Computed values

Q: What does HSE give for LaLuRh5B4 (space group Fmm2) (remark: doubtful: it includes the strain energy of another functional's geometry)?
A: The mixing energy relative to La2Rh5B4 and Lu2Rh5B4 in the Fmmm structure is 14.00 meV per atom.